Simulation summary

[DFT-HSE06] hexagonal Ag3NaGe2O6 (No. 182): theoretical minimum vertical gap between the valence and conduction bands = 1.93 eV, theoretical band gap with SOC = 1.80 eV